Calculated properties

Within HSE06, a F_O-Ti_Hf pair in polar orthorhombic HfO2 (Pca21) (charge 0, spin 1/2, on the O site with 3 Hf at a mean 2.10 Å, about C1 symmetry, nucleus: O with 1 Ti at 2.09 Å and 3 Hf at 2.11 to 2.21 Å, 2.09 Å from the atom with the most spin) (remark: the electron may be partly the host's own) is found to have an isotropic ¹⁷O hyperfine coupling a of 2.59 MHz, an axial ¹⁷O hyperfine coupling b (A∥ = a + 2b) of -1.37 MHz, a quadrupole coupling eQVzz/h of ¹⁷O of -1.23 MHz, a field-gradient asymmetry η of 0.49, a net spin on the atom (in its Voronoi cell) of 0.004 electrons and a net p spin on the atom (in its PAW sphere) of -0.004 electrons.
Within r²SCAN on HSE06 geometries, the Nb_Al defect in alpha-Al2O3 (R-3c) (charge +1, spin 1/2, about C1 symmetry, nucleus: O with 3 Al at 1.86 to 1.99 Å and 1 Nb at 2.01 Å, 2.01 Å from the atom with the most spin) (remark: in a test radical the isotropic part was over 25% off the all-electron value) is found to have an isotropic ¹⁷O hyperfine coupling a of -6.21 MHz and an axial ¹⁷O hyperfine coupling b (A∥ = a + 2b) of -7.28 MHz.
Within r²SCAN on HSE06 geometries, Nb on Zr's site next to Y on Zr's site in monoclinic ZrO2 (P21/c) (charge -1, spin 1/2, about C1 symmetry, nucleus: O with 1 Nb at 2.02 Å and 2 Zr at 2.09 to 2.14 Å, 2.02 Å from the atom with the most spin) (remark: in a test radical the isotropic part was over 25% off the all-electron value) is found to have an isotropic ¹⁷O hyperfine coupling a of 0.13 MHz and an axial ¹⁷O hyperfine coupling b (A∥ = a + 2b) of -3.22 MHz.